Relaxed structures from a DFT study of Si on Hf's site near the interface of HfO2 on Si(001)

They can include metastable forms and reference structures, such as a clean host or a free molecule. Learned potentials proposed many of the starting structures, and made any amorphous part.

A periodic cell (H4Hf38O90Si105), relaxed in r2SCAN:
237
Lattice="10.8885 0 0 0 10.8885 0 -0.3885 -0.5417 31.6355" pbc="T T T"
O 1.334 9.356 0.151
O 1.195 4.158 0.261
Si 7.642 8.386 0.386
Si 0.16 10.481 0.397
Si 5.358 10.709 0.425
Si 2.409 3.083 0.532
Si 10.871 5.197 0.639
Si 7.44 3.186 0.721
Si 5.824 4.982 0.711
Si 2.393 8.223 0.682
Si 1.235 1.321 1.665
Si 9.326 9.485 1.693
Si 6.534 1.343 1.83
Si 9.302 4.033 1.908
Si 3.973 4.115 1.92
Si 6.691 6.799 1.889
Si 3.926 9.504 1.875
Si 1.137 6.754 1.962
Si 8.011 -0.01 3.104
Si 10.724 2.611 3.132
Si 2.548 0.024 3.167
Si 5.281 8.13 3.224
Si 10.627 8.158 3.198
Si 5.217 2.666 3.273
Si 2.584 5.451 3.265
Si 8.05 5.475 3.285
Si 9.353 1.314 4.533
Si 1.186 4.024 4.521
Si 1.155 9.532 4.515
Si 6.663 9.525 4.521
Si 3.872 1.324 4.618
Si 6.626 4.07 4.566
Si 3.908 6.813 4.619
Si 9.378 6.81 4.648
Si 5.287 -0.033 5.913
Si 10.696 -0.026 5.918
Si 2.521 2.704 5.942
Si 8.002 2.697 5.901
Si 5.266 5.424 5.946
Si 10.754 5.407 5.923
Si 2.515 8.179 5.917
Si 7.983 8.177 5.938
Si 1.16 1.344 7.282
Si 6.635 1.34 7.283
Si 3.894 4.064 7.305
Si 9.363 4.061 7.264
Si 1.197 6.784 7.302
Si 6.628 6.806 7.284
Si 3.906 9.512 7.271
Si 9.346 9.515 7.309
Si 2.545 -0.008 8.615
Si 10.709 2.713 8.643
Si 8.008 5.441 8.609
Si 5.25 8.146 8.64
Si 7.983 -0.015 8.671
Si 5.267 2.698 8.651
Si 2.551 5.429 8.682
Si 10.704 8.141 8.657
Si 3.88 1.336 10.007
Si 9.359 1.362 10.008
Si 1.171 4.059 10.035
Si 6.647 4.097 9.967
Si 3.927 6.788 10.033
Si 9.345 6.771 10.021
Si 1.203 9.518 9.98
Si 6.595 9.502 10.02
Si 10.748 0.002 11.339
Si 8.01 2.765 11.329
Si 5.221 -0.023 11.379
Si 2.534 2.689 11.395
Si 5.298 5.411 11.377
Si 10.711 5.429 11.405
Si 7.939 8.103 11.366
Si 2.552 8.167 11.353
Si 6.588 1.44 12.617
Si 9.348 9.506 12.601
Si 3.927 4.048 12.724
Si 1.232 6.798 12.723
Si 1.181 1.335 12.794
Si 9.341 4.078 12.783
Si 6.613 6.745 12.812
Si 3.867 9.497 12.78
Si 7.984 0.061 13.823
Si 10.684 8.166 13.983
Si -0.153 2.748 14.149
Si 5.277 2.704 14.113
Si 2.633 5.444 14.084
Si 5.202 8.103 14.141
Si 2.531 -0.028 14.19
Si 7.984 5.387 14.214
Si 6.667 9.608 15.159
Si 9.241 1.34 15.316
Si 9.458 6.779 15.436
Si 3.966 1.311 15.523
Si 1.285 4.114 15.47
Si 1.109 9.44 15.466
Si 6.572 4.04 15.605
Si 3.911 6.743 15.641
Si 8.1 8.366 16.444
Si 10.322 -0.251 16.604
Si 0.328 5.858 16.735
Si 1.973 7.624 16.682
Si 5.534 0.004 16.755
Si 7.663 2.313 16.778
Si 2.856 2.941 16.805
Si 5.087 5.188 17.106
O 9.148 9.523 17.212
O 6.613 1.133 17.331
O 6.958 7.675 17.341
O 3.932 4.038 17.427
O 2.114 2.129 17.985
H 8.352 2.861 17.974
O 5 9.923 18
O 10.549 0.446 18.084
H 2.186 8.042 18.088
O -0.027 5.381 18.249
O 5.706 5.734 18.544
Hf 5.977 8.032 19.045
Hf 9.179 10.283 19.326
O 7.722 8.962 19.428
Hf 1.055 1.432 19.472
O 3.933 7.906 19.646
O 1.653 10.304 19.563
Hf 3.656 10.041 19.733
O 8.566 6.174 19.803
O 7.986 0.94 19.875
O 10.614 2.87 19.882
Hf 10.115 4.875 19.996
O 4.21 1.026 20.108
O 5.705 3.11 20.088
O 10.137 8.754 20.24
O 2.714 3.88 20.311
Hf 6.851 5.06 20.412
O 8.442 3.78 20.565
Si 4.248 3.573 20.684
O 5.519 9.751 20.654
O 10.384 0.369 20.796
Hf 6.142 0.939 20.773
O 6.527 7.139 20.774
O 4.763 5.133 21.096
Hf 8.463 7.863 21.159
O 1.843 1.646 21.321
Hf 3.375 6.811 21.282
Hf 9.182 2.021 21.372
O 0.612 5.244 21.406
Hf 0.824 9.621 21.459
O 1.524 7.676 21.58
O 2.925 9.978 21.682
O 7.726 9.866 21.873
O 7.271 1.984 22.16
O 4.091 2.914 22.221
Hf 1.694 3.625 22.198
O 9.24 6.219 22.31
O 6.896 4.973 22.479
O 4.464 7.745 22.453
O -0.249 2.854 22.595
O 5.279 0.462 22.677
Hf 3.218 0.824 22.69
O 10.164 8.639 22.753
Hf 5.833 9.174 22.764
O 3.041 5.397 22.903
Hf 0.226 6.701 22.95
O 7.519 7.937 23.233
O 0.96 -0.346 23.346
O 9.191 0.831 23.413
Hf 5.073 4.556 23.355
O 2.097 2.228 23.729
Hf 8.732 9.768 23.701
O 0.867 5.011 24.046
Hf 7.904 6.02 23.992
Hf 0.237 1.481 24.097
Hf 6.862 1.474 24.087
O 1.649 7.699 24.33
O 6.061 3.244 24.428
O 6.799 10.343 24.362
O 3.288 -0.274 24.482
O 5.781 6.021 24.531
O 9.942 6.652 24.789
O 5.06 8.643 24.768
Hf 2.609 5.96 24.938
O 3.728 4.242 25.115
O 8.561 4.418 25.206
Hf 1.647 9.567 25.255
O 5.172 1.322 25.586
O 0.266 2.853 25.55
O 8.93 9.623 25.692
O 0.746 0.404 25.82
O 8.03 1.503 25.787
Hf 10.529 4.795 25.75
O 7.681 7.05 25.828
Hf 4.745 10.284 25.913
Hf 5.711 7.293 26.113
Hf 4.405 2.962 26.446
O 3.676 6.849 26.447
O 1.427 5.642 26.54
Hf 9.434 7.77 26.561
O 0.383 8.678 26.738
Hf 7.811 3.293 26.849
O 3.055 9.505 26.802
O 5.95 4.187 26.902
O 6.26 9.236 27.051
Hf 8.023 -0.129 27.304
Hf 0.489 1.824 27.375
O 2.526 2.697 27.35
O 9.786 3.38 27.361
O 9.912 5.99 27.487
O 9.832 0.494 27.878
O 4.495 0.352 27.95
O 7.097 1.708 28.015
Hf 2.356 6.69 28.096
O 6.149 6.754 28.111
O 8.909 8.892 28.202
O 1.441 0.226 28.572
O 7.841 4.338 28.734
O 3.695 5.309 28.656
Hf -0.057 9.719 28.698
O 4.747 2.963 28.766
Hf 3.137 9.946 28.836
Hf 5.875 4.908 28.877
Hf 10.113 4.639 29.012
O 1.664 8.471 29.009
O 0.55 2.995 29.095
O 6.956 -0.426 29.203
Hf 2.521 3.644 29.156
O 1.22 5.393 29.168
O 4.404 8.452 29.222
Hf 6.39 8.498 29.191
Hf 5.653 1.177 29.293
O 7.504 7.364 30.494
O 10.204 10.233 30.513
O 4.421 -0.038 30.64
O 2.792 2.447 30.736
O 5.362 4.877 30.788
H 7.253 2.306 30.872
O 9.784 5.134 30.901
H 2.66 7.001 31.165
O 6.089 9.021 31.568

A periodic cell (H4Hf38O90Si105), relaxed in HSE06:
237
Lattice="10.8885 0 0 0 10.8885 0 -0.3885 -0.5417 31.6355" pbc="T T T"
O 1.334 9.356 0.183
O 1.185 4.144 0.298
Si 7.637 8.392 0.407
Si 0.162 10.481 0.409
Si 5.362 10.714 0.446
Si 2.403 3.079 0.557
Si 5.826 4.976 0.734
Si 10.867 5.192 0.656
Si 2.39 8.225 0.714
Si 7.437 3.185 0.765
Si 1.23 1.319 1.686
Si 9.325 9.487 1.707
Si 6.53 1.34 1.862
Si 9.3 4.036 1.934
Si 3.971 4.112 1.939
Si 6.687 6.801 1.905
Si 3.925 9.509 1.896
Si 1.131 6.75 1.981
Si 8.011 -0.014 3.123
Si 10.72 2.609 3.149
Si 2.544 0.023 3.185
Si 5.276 8.129 3.239
Si 10.62 8.156 3.211
Si 5.209 2.663 3.292
Si 2.58 5.448 3.28
Si 8.043 5.477 3.3
Si 9.349 1.312 4.548
Si 1.183 4.02 4.532
Si 1.149 9.528 4.525
Si 6.66 9.521 4.533
Si 3.865 1.322 4.635
Si 6.621 4.069 4.576
Si 3.903 6.811 4.63
Si 9.372 6.81 4.662
Si 5.282 -0.038 5.92
Si 10.691 -0.032 5.926
Si 7.995 2.694 5.908
Si 10.749 5.403 5.929
Si 2.508 8.174 5.924
Si 7.977 8.174 5.949
Si 2.514 2.701 5.954
Si 5.26 5.42 5.953
Si 1.154 1.338 7.288
Si 6.63 1.336 7.287
Si 3.889 4.06 7.311
Si 9.358 4.057 7.266
Si 1.191 6.778 7.306
Si 6.622 6.8 7.289
Si 3.9 9.507 7.274
Si 9.34 9.511 7.315
Si 2.539 -0.016 8.615
Si 10.701 2.706 8.643
Si 8.002 5.434 8.608
Si 5.242 8.139 8.64
Si 7.976 -0.021 8.672
Si 5.261 2.691 8.651
Si 2.544 5.423 8.683
Si 10.697 8.134 8.657
Si 3.874 1.328 10.002
Si 9.351 1.356 10.005
Si 1.164 4.051 10.03
Si 6.641 4.089 9.963
Si 3.92 6.781 10.031
Si 9.339 6.763 10.017
Si 1.197 9.51 9.977
Si 6.587 9.496 10.015
Si 10.74 -0.006 11.33
Si 8.002 2.757 11.323
Si 2.544 8.159 11.347
Si 5.213 -0.031 11.373
Si 2.525 2.679 11.384
Si 5.29 5.402 11.368
Si 10.704 5.42 11.398
Si 7.929 8.094 11.355
Si 6.579 1.432 12.607
Si 9.338 9.496 12.585
Si 3.919 4.037 12.708
Si 1.225 6.788 12.71
Si 1.173 1.325 12.781
Si 9.334 4.069 12.773
Si 6.606 6.737 12.798
Si 3.859 9.488 12.771
Si 7.973 0.049 13.806
Si 10.674 8.155 13.961
Si -0.16 2.736 14.133
Si 5.265 2.695 14.098
Si 2.626 5.43 14.065
Si 5.194 8.091 14.125
Si 2.522 -0.037 14.176
Si 7.975 5.379 14.197
Si 6.656 9.597 15.144
Si 9.234 1.324 15.294
Si 9.448 6.773 15.413
Si 1.098 9.425 15.44
Si 3.956 1.303 15.508
Si 1.279 4.102 15.45
Si 6.561 4.033 15.583
Si 3.905 6.726 15.616
Si 8.094 8.36 16.428
Si 10.312 -0.269 16.586
Si 1.965 7.606 16.646
Si 5.524 -0.003 16.738
Si 7.653 2.302 16.743
Si 0.318 5.848 16.703
Si 2.849 2.934 16.79
Si 5.082 5.18 17.09
O 9.141 9.512 17.198
O 6.606 1.126 17.296
O 6.958 7.682 17.336
O 3.927 4.032 17.397
H 8.342 2.845 17.94
O 2.111 2.129 17.976
O 4.994 9.928 17.99
O 10.548 0.424 18.064
H 2.185 8.023 18.051
O -0.046 5.376 18.214
O 5.7 5.728 18.524
Hf 5.976 8.027 19.039
Hf 9.179 10.272 19.315
O 7.722 8.953 19.433
Hf 1.05 1.418 19.456
O 3.931 7.908 19.64
O 1.656 10.3 19.557
Hf 3.661 10.04 19.733
O 8.574 6.162 19.826
O 7.986 0.923 19.88
O 10.611 2.858 19.867
Hf 10.118 4.859 19.966
O 4.218 1.02 20.121
O 5.699 3.113 20.104
O 2.721 3.906 20.317
O 10.124 8.756 20.254
Hf 6.853 5.05 20.424
O 8.447 3.771 20.558
Si 4.247 3.58 20.695
O 5.517 9.746 20.652
O 10.388 0.366 20.775
Hf 6.142 0.925 20.785
O 6.527 7.126 20.758
O 4.767 5.137 21.106
Hf 8.449 7.859 21.164
O 1.847 1.658 21.298
Hf 3.373 6.814 21.28
Hf 9.183 2.013 21.363
O 0.585 5.236 21.401
Hf 0.821 9.617 21.454
O 1.517 7.668 21.58
O 2.92 9.972 21.671
O 7.705 9.861 21.887
O 7.28 1.966 22.169
O 4.079 2.923 22.225
Hf 1.688 3.625 22.188
O 9.227 6.241 22.337
O 4.463 7.742 22.45
O 6.895 4.971 22.486
O -0.25 2.842 22.585
O 5.268 0.461 22.68
Hf 3.201 0.818 22.681
O 10.17 8.654 22.77
Hf 5.82 9.174 22.776
O 3.037 5.407 22.901
Hf 0.216 6.704 22.954
O 7.507 7.938 23.237
O 0.993 -0.327 23.327
O 9.207 0.809 23.414
Hf 5.065 4.565 23.356
O 2.09 2.231 23.712
Hf 8.713 9.759 23.708
O 0.864 5.02 24.049
Hf 7.901 6.018 24.006
Hf 0.236 1.48 24.09
Hf 6.844 1.475 24.096
O 1.643 7.701 24.332
O 6.029 3.236 24.426
O 6.782 10.346 24.372
O 3.298 -0.277 24.483
O 5.79 6.016 24.54
O 9.94 6.645 24.801
O 5.061 8.631 24.778
Hf 2.599 5.964 24.938
O 3.727 4.256 25.112
O 8.561 4.413 25.221
Hf 1.655 9.571 25.25
O 0.264 2.848 25.549
O 5.17 1.319 25.604
O 8.915 9.612 25.698
O 0.749 0.404 25.807
O 8.015 1.501 25.79
Hf 10.528 4.79 25.756
O 7.682 7.048 25.837
Hf 4.754 10.278 25.915
Hf 5.713 7.284 26.125
Hf 4.408 2.971 26.436
O 1.428 5.641 26.543
O 3.673 6.841 26.452
Hf 9.441 7.765 26.563
O 0.377 8.692 26.731
O 3.059 9.504 26.796
Hf 7.822 3.282 26.869
O 5.959 4.167 26.916
O 6.254 9.216 27.06
Hf 8.034 -0.14 27.314
Hf 0.501 1.817 27.37
O 2.537 2.691 27.351
O 9.8 3.382 27.365
O 9.921 5.985 27.496
O 9.845 0.488 27.875
O 4.511 0.326 27.96
O 7.122 1.693 28.036
Hf 2.364 6.669 28.099
O 6.144 6.738 28.127
O 8.926 8.893 28.203
O 1.45 0.216 28.567
O 7.846 4.326 28.741
O 3.703 5.287 28.661
Hf -0.049 9.716 28.699
O 4.754 2.942 28.774
Hf 3.139 9.933 28.824
Hf 5.876 4.886 28.892
Hf 10.126 4.632 29.019
O 1.668 8.457 28.995
O 0.561 2.985 29.089
O 6.963 -0.445 29.202
Hf 2.528 3.626 29.165
O 1.235 5.373 29.174
O 4.401 8.448 29.238
Hf 6.381 8.486 29.199
Hf 5.666 1.157 29.295
O 7.492 7.373 30.517
O 10.226 10.228 30.522
O 4.444 -0.032 30.659
O 2.778 2.45 30.761
O 5.373 4.846 30.806
H 7.255 2.302 30.919
O 9.797 5.117 30.909
H 2.655 7.006 31.197
O 6.089 9.026 31.599

A periodic cell (H4Hf38O90Si105), relaxed in HSE06:
237
Lattice="10.8885 0 0 0 10.8885 0 -0.3885 -0.5417 31.6355" pbc="T T T"
O 1.338 9.366 0.189
O 1.182 4.144 0.294
Si 7.638 8.396 0.406
Si 0.161 10.487 0.41
Si 2.406 3.085 0.547
Si 5.361 10.712 0.453
Si 5.823 4.982 0.736
Si 10.867 5.195 0.65
Si 2.389 8.229 0.718
Si 7.433 3.19 0.763
Si 1.231 1.326 1.682
Si 9.324 9.492 1.707
Si 6.527 1.345 1.862
Si 9.298 4.042 1.929
Si 3.968 4.117 1.937
Si 6.687 6.806 1.905
Si 3.923 9.511 1.902
Si 1.127 6.753 1.979
Si 8.009 -0.008 3.122
Si 10.72 2.615 3.145
Si 2.541 0.03 3.184
Si 5.276 8.133 3.241
Si 10.617 8.16 3.21
Si 5.206 2.668 3.29
Si 2.578 5.453 3.279
Si 8.043 5.482 3.299
Si 9.348 1.32 4.544
Si 1.18 4.027 4.531
Si 1.147 9.534 4.522
Si 6.658 9.528 4.533
Si 3.862 1.329 4.633
Si 6.618 4.075 4.574
Si 3.9 6.816 4.629
Si 9.37 6.816 4.66
Si 5.279 -0.03 5.919
Si 10.688 -0.025 5.923
Si 7.993 2.701 5.905
Si 10.746 5.41 5.928
Si 2.506 8.181 5.922
Si 7.975 8.181 5.948
Si 2.512 2.708 5.952
Si 5.257 5.426 5.951
Si 1.15 1.345 7.285
Si 6.627 1.345 7.285
Si 3.885 4.067 7.308
Si 9.353 4.065 7.265
Si 1.188 6.786 7.304
Si 6.618 6.808 7.286
Si 3.896 9.515 7.272
Si 9.338 9.519 7.312
Si 2.535 -0.008 8.613
Si 5.258 2.7 8.649
Si 10.698 2.715 8.639
Si 7.996 5.442 8.607
Si 5.239 8.149 8.637
Si 7.974 -0.012 8.668
Si 2.541 5.431 8.679
Si 10.693 8.143 8.655
Si 3.869 1.337 9.999
Si 9.348 1.365 10.001
Si 1.159 4.06 10.027
Si 6.634 4.1 9.963
Si 3.916 6.791 10.026
Si 9.332 6.773 10.014
Si 1.192 9.518 9.977
Si 6.583 9.506 10.011
Si 10.734 0.004 11.329
Si 8 2.768 11.318
Si 2.54 8.165 11.344
Si 5.21 -0.021 11.368
Si 2.521 2.688 11.381
Si 5.282 5.416 11.368
Si 10.698 5.429 11.393
Si 7.923 8.105 11.352
Si 6.576 1.444 12.599
Si 9.331 9.507 12.584
Si 3.909 4.051 12.707
Si 1.217 6.794 12.708
Si 1.169 1.335 12.778
Si 9.329 4.081 12.77
Si 6.598 6.752 12.798
Si 3.858 9.495 12.764
Si 7.965 0.06 13.803
Si 10.67 8.165 13.957
Si -0.164 2.749 14.129
Si 5.269 2.717 14.086
Si 2.607 5.434 14.07
Si 5.186 8.103 14.131
Si 2.521 -0.032 14.164
Si 7.969 5.394 14.192
Si 6.649 9.614 15.149
Si 9.227 1.341 15.285
Si 9.444 6.783 15.409
Si 1.098 9.434 15.432
Si 3.957 1.321 15.478
Si 1.259 4.109 15.468
Si 6.554 4.059 15.582
Si 3.883 6.734 15.614
Si 8.099 8.379 16.42
Si 10.321 -0.246 16.569
Si 1.942 7.609 16.65
Si 5.524 0.042 16.727
Si 7.66 2.335 16.736
Si 0.288 5.85 16.73
Si 2.843 2.925 16.777
Si 5.056 5.193 17.088
O 9.157 9.525 17.188
O 6.609 1.163 17.287
O 6.97 7.71 17.343
O 3.923 4.02 17.383
H 8.354 2.872 17.933
O 10.567 0.445 18.047
O 2.143 2.073 17.957
O 4.979 10.012 18.003
H 2.166 8.032 18.051
O -0.097 5.39 18.239
O 5.657 5.766 18.517
Hf 5.974 8.046 19.032
Hf 9.221 10.27 19.295
O 7.707 9.008 19.443
Hf 1.046 1.438 19.461
O 1.67 10.309 19.538
O 3.908 7.98 19.613
Hf 3.653 10.037 19.721
O 8.517 6.178 19.832
O 8.048 0.937 19.88
O 10.633 2.887 19.886
Hf 10.076 4.889 20.013
O 4.253 1.2 20.171
O 5.757 3.092 20.171
O 2.812 3.667 20.258
O 10.12 8.755 20.251
Hf 6.743 5.023 20.45
Si 4.182 2.87 20.567
O 8.438 3.772 20.586
O 5.479 9.781 20.64
O 6.496 7.172 20.748
O 10.41 0.371 20.754
Hf 6.306 0.801 20.869
Hf 8.431 7.836 21.128
O 4.8 5.246 21.203
O 1.843 1.581 21.324
Hf 3.442 6.784 21.267
Hf 9.228 2.034 21.383
O 0.645 5.218 21.374
Hf 0.844 9.62 21.461
O 1.526 7.68 21.568
O 2.95 9.993 21.642
O 7.603 9.98 21.911
Hf 1.743 3.597 22.14
O 7.327 1.919 22.229
O 4.064 2.81 22.243
O 9.265 6.244 22.292
O 6.934 4.927 22.5
O 4.414 7.796 22.475
O -0.213 2.853 22.586
O 5.253 0.421 22.729
Hf 3.17 0.764 22.79
O 10.187 8.691 22.772
Hf 5.791 9.17 22.843
O 2.997 5.399 22.876
Hf 0.246 6.712 22.932
Hf 5.022 4.567 23.244
O 7.525 7.952 23.185
O 1.085 -0.31 23.329
O 9.297 0.769 23.387
O 2.096 2.25 23.731
Hf 8.706 9.768 23.7
Hf 7.9 6.007 23.985
Hf 0.254 1.484 24.099
Hf 6.782 1.472 24.143
O 0.85 5.039 24.055
O 1.641 7.712 24.329
O 5.922 3.211 24.427
O 6.783 10.334 24.436
O 3.318 -0.315 24.546
O 5.787 6 24.491
O 9.933 6.654 24.782
O 5.071 8.608 24.808
Hf 2.586 5.962 24.927
O 3.7 4.273 25.061
O 8.552 4.416 25.217
Hf 1.658 9.551 25.289
O 5.166 1.284 25.65
O 0.26 2.851 25.553
Hf 10.527 4.799 25.745
O 8.944 9.618 25.684
O 0.761 0.399 25.811
O 8.018 1.516 25.773
O 7.681 7.05 25.807
Hf 4.768 10.243 25.983
Hf 5.714 7.225 26.115
Hf 4.43 3.006 26.36
O 3.672 6.825 26.445
O 1.422 5.649 26.543
Hf 9.439 7.763 26.547
O 0.384 8.676 26.747
O 3.057 9.469 26.838
Hf 7.836 3.286 26.882
O 5.97 4.185 26.901
O 6.266 9.18 27.08
Hf 8.046 -0.147 27.31
O 2.564 2.693 27.326
Hf 0.517 1.818 27.368
O 9.808 3.386 27.37
O 9.912 5.988 27.489
O 9.85 0.49 27.868
O 4.517 0.284 27.991
O 7.129 1.681 28.025
Hf 2.373 6.676 28.096
O 6.154 6.722 28.124
O 8.932 8.897 28.189
O 1.454 0.211 28.571
O 7.844 4.313 28.748
O 3.714 5.287 28.651
Hf -0.048 9.712 28.702
O 4.775 2.937 28.777
Hf 5.878 4.874 28.898
Hf 3.136 9.921 28.871
Hf 10.154 4.637 29.014
O 1.66 8.451 29.019
O 0.585 2.987 29.078
Hf 2.558 3.619 29.142
O 6.971 -0.454 29.201
O 1.249 5.373 29.168
O 4.395 8.421 29.247
Hf 6.376 8.476 29.192
Hf 5.677 1.151 29.295
O 7.496 7.377 30.517
O 10.223 10.228 30.522
O 4.437 -0.043 30.664
O 2.786 2.455 30.754
O 5.367 4.856 30.809
H 7.251 2.306 30.917
O 9.804 5.12 30.901
H 2.655 7.011 31.201
O 6.088 9.027 31.607

A periodic cell (H4Hf38O90Si105, charge -1, net moment 1 μB), relaxed in HSE06:
237
Lattice="10.8885 0 0 0 10.8885 0 -0.3885 -0.5417 31.6355" pbc="T T T"
O 1.328 9.351 0.185
O 1.186 4.145 0.295
Si 7.631 8.386 0.417
Si 0.16 10.48 0.423
Si 5.353 10.706 0.454
Si 2.402 3.078 0.571
Si 5.822 4.974 0.748
Si 10.868 5.189 0.669
Si 2.382 8.223 0.733
Si 7.43 3.181 0.779
Si 1.229 1.317 1.701
Si 9.32 9.484 1.717
Si 6.522 1.333 1.872
Si 9.299 4.034 1.945
Si 6.683 6.798 1.919
Si 3.919 9.507 1.913
Si 3.967 4.11 1.954
Si 1.126 6.746 1.999
Si 8.006 -0.018 3.134
Si 2.541 0.023 3.202
Si 10.717 2.606 3.163
Si 10.613 8.153 3.225
Si 5.204 2.657 3.306
Si 2.578 5.445 3.297
Si 8.042 5.475 3.313
Si 5.273 8.126 3.254
Si 1.181 4.016 4.549
Si 1.145 9.525 4.54
Si 6.657 9.518 4.549
Si 9.347 1.307 4.562
Si 6.619 4.064 4.589
Si 3.901 6.807 4.648
Si 3.861 1.32 4.655
Si 9.369 6.807 4.68
Si 5.28 -0.04 5.931
Si 10.687 -0.034 5.938
Si 7.995 2.689 5.917
Si 10.748 5.4 5.939
Si 2.507 8.171 5.934
Si 2.511 2.698 5.968
Si 5.259 5.417 5.964
Si 7.974 8.171 5.961
Si 1.15 1.334 7.301
Si 6.629 1.332 7.297
Si 3.888 4.058 7.322
Si 9.358 4.052 7.277
Si 1.191 6.774 7.317
Si 6.621 6.797 7.302
Si 3.899 9.502 7.285
Si 9.338 9.508 7.327
Si 2.539 -0.02 8.615
Si 10.698 2.703 8.647
Si 8.004 5.431 8.609
Si 5.241 8.135 8.643
Si 7.975 -0.022 8.674
Si 5.26 2.687 8.651
Si 2.545 5.421 8.685
Si 10.697 8.129 8.657
Si 3.874 1.324 10.002
Si 9.349 1.353 10.01
Si 1.164 4.048 10.032
Si 6.641 4.087 9.961
Si 3.92 6.777 10.035
Si 9.341 6.758 10.019
Si 1.196 9.506 9.977
Si 6.586 9.493 10.017
Si 10.739 -0.01 11.32
Si 8 2.756 11.315
Si 7.931 8.09 11.343
Si 2.544 8.155 11.339
Si 5.212 -0.032 11.364
Si 2.526 2.674 11.374
Si 5.292 5.398 11.359
Si 10.708 5.418 11.391
Si 6.577 1.431 12.6
Si 9.339 9.491 12.576
Si 3.923 4.028 12.699
Si 1.232 6.781 12.707
Si 1.175 1.32 12.771
Si 9.337 4.066 12.763
Si 6.609 6.732 12.787
Si 3.86 9.485 12.762
Si 7.974 0.045 13.786
Si 10.676 8.151 13.94
Si 2.633 5.422 14.049
Si -0.157 2.732 14.118
Si 5.266 2.689 14.087
Si 5.197 8.087 14.108
Si 2.523 -0.04 14.161
Si 7.978 5.376 14.182
Si 6.656 9.597 15.13
Si 9.233 1.321 15.277
Si 1.283 4.098 15.437
Si 9.453 6.773 15.394
Si 1.096 9.423 15.422
Si 3.956 1.297 15.499
Si 6.563 4.031 15.569
Si 3.911 6.719 15.6
Si 8.1 8.361 16.407
Si 10.314 -0.269 16.567
Si 1.969 7.604 16.622
Si 5.528 -0.007 16.726
Si 7.653 2.297 16.723
Si 0.323 5.849 16.68
Si 2.855 2.935 16.778
Si 5.088 5.177 17.076
O 9.143 9.513 17.194
O 6.609 1.122 17.293
O 6.979 7.682 17.338
O 3.933 4.029 17.396
H 8.344 2.839 17.922
O 2.12 2.136 17.978
H 2.193 8.021 18.028
O 5.006 9.923 17.994
O 10.557 0.42 18.054
O -0.045 5.38 18.2
O 5.707 5.728 18.52
Hf 5.981 8.026 19.02
Hf 9.184 10.269 19.299
Hf 1.051 1.414 19.439
O 7.718 8.96 19.441
O 3.935 7.909 19.643
O 1.662 10.3 19.56
Hf 3.669 10.041 19.726
O 8.584 6.169 19.837
O 7.992 0.919 19.878
O 10.617 2.859 19.864
Hf 10.126 4.861 19.945
O 4.226 1.02 20.122
O 5.701 3.119 20.108
O 2.725 3.923 20.32
O 10.121 8.759 20.26
Hf 6.854 5.055 20.416
O 8.451 3.774 20.544
Si 4.249 3.589 20.697
O 6.528 7.127 20.749
O 5.514 9.748 20.664
O 10.391 0.367 20.769
Hf 6.149 0.919 20.786
O 4.771 5.144 21.11
Hf 8.442 7.864 21.164
O 1.851 1.666 21.287
Hf 9.187 2.017 21.349
Hf 3.375 6.818 21.28
O 0.575 5.24 21.4
Hf 0.823 9.624 21.453
O 1.517 7.673 21.584
O 2.924 9.976 21.671
O 7.691 9.874 21.901
O 7.288 1.967 22.167
O 4.077 2.931 22.225
Hf 1.686 3.627 22.179
O 9.224 6.257 22.354
O 6.898 4.981 22.486
O 4.466 7.742 22.454
O -0.251 2.842 22.582
O 5.27 0.473 22.685
Hf 3.2 0.824 22.676
O 10.173 8.667 22.782
Hf 5.811 9.184 22.785
O 3.036 5.411 22.905
Hf 0.215 6.71 22.957
O 7.499 7.945 23.241
O 1.003 -0.315 23.324
O 9.207 0.809 23.425
Hf 5.069 4.573 23.357
O 2.088 2.238 23.707
Hf 8.707 9.761 23.715
Hf 7.901 6.024 24.012
Hf 0.236 1.485 24.091
Hf 6.847 1.482 24.094
O 0.862 5.027 24.055
O 1.648 7.706 24.336
O 6.041 3.244 24.416
O 6.77 10.354 24.387
O 3.305 -0.269 24.483
O 5.79 6.02 24.547
O 9.942 6.651 24.811
O 5.056 8.634 24.787
Hf 2.6 5.966 24.942
O 3.731 4.258 25.119
O 8.562 4.42 25.23
Hf 1.66 9.578 25.254
O 5.166 1.334 25.611
O 0.265 2.853 25.552
O 8.906 9.616 25.706
O 0.752 0.411 25.808
O 8.012 1.504 25.797
Hf 10.529 4.797 25.765
O 7.683 7.056 25.843
Hf 4.759 10.287 25.919
Hf 5.715 7.29 26.135
Hf 4.402 2.976 26.454
O 3.674 6.844 26.458
O 1.431 5.648 26.55
Hf 9.445 7.771 26.571
O 0.376 8.702 26.727
O 3.06 9.516 26.797
Hf 7.823 3.283 26.877
O 5.961 4.166 26.924
O 6.251 9.218 27.07
Hf 8.033 -0.141 27.325
Hf 0.5 1.822 27.374
O 2.534 2.695 27.363
O 9.802 3.387 27.369
O 9.921 5.992 27.504
O 9.845 0.493 27.879
O 4.515 0.328 27.968
O 7.125 1.692 28.048
Hf 2.375 6.673 28.111
O 6.145 6.738 28.136
O 8.932 8.899 28.211
O 1.451 0.221 28.569
O 7.85 4.326 28.748
O 3.707 5.282 28.666
Hf -0.049 9.722 28.712
O 4.756 2.94 28.782
Hf 3.14 9.939 28.833
Hf 5.879 4.886 28.906
Hf 10.128 4.636 29.03
O 1.664 8.463 28.995
O 0.558 2.988 29.095
O 6.96 -0.449 29.211
Hf 2.525 3.627 29.182
O 1.239 5.376 29.18
O 4.381 8.429 29.225
Hf 6.367 8.485 29.219
Hf 5.669 1.158 29.311
O 7.485 7.368 30.522
O 10.231 10.234 30.531
O 4.436 -0.049 30.654
O 2.776 2.446 30.769
O 5.375 4.842 30.814
H 7.234 2.3 30.926
O 9.802 5.117 30.916
H 2.648 7.006 31.213
O 6.075 9.015 31.59
